Simulation summary

CaMgF4 [C2/c] by HSE06 hybrid DFT => calculated minimum vertical gap between the valence and conduction bands 9.33 eV, calculated energy gap including spin-orbit interaction 9.29 eV